First-principles data

Within r²SCAN, a Sc₅AlN₆(100) slab (#12) (d_slab = 19.9 Å) is found to have an EA of 2.99 eV.
a TaWMo(100) slab (#42) (d_slab = 6.4 Å) was studied in GGA-PBE (remark: doubtful: it includes the strain energy of another functional's geometry), where its surface energy equals 3.57 J m⁻².